Simulation summary

According to r2SCAN meta-GGA, migration of the boron interstitial in Ti2N (dititanium nitride) (P42/mnm) (highest saddle on the three-dimensional diffusion path, nearest neighbours of B: 6 Ti, host N displaced from lattice positions) has a shortest B-Ti distance of 2.02 Å, a distance of B from the nearest ideal Ti site (an occupied one) of 1.70 Å and a distance of B from the nearest vacated N site of 2.3 Å.